orthorhombic Sn3SeTe2 in Immm, orthorhombic, on the lattice of Pb3SeTe2 by optB88-vdW -> calculated bandgap 0.17 eV
orthorhombic La2Cu4Zn2GaSn in C222, orthorhombic by LAK -> calculated bandgap 0.00 eV
tetragonal YAlV2O8 in I-4, tetragonal by HSEsol -> calculated bandgap 3.51 eV
TiSnPt2Se8 in P2/m by HSE -> calculated bandgap 0.55 eV
monoclinic InAlSe2Te in Cm, monoclinic by HSE06+D3(BJ) -> calculated bandgap 0.00 eV
orthorhombic In3BP3Sb in Amm2, orthorhombic by LDA (VWN) -> calculated bandgap 0.22 eV
trigonal BeZnTe2 in P3m1, trigonal, -2.25% biaxial strain in the (0001) plane by GGA-PBEsol -> calculated bandgap 1.42 eV
tetragonal LaPdGa2Al4 in P4/mmm, tetragonal by mBEEF -> calculated bandgap 0.00 eV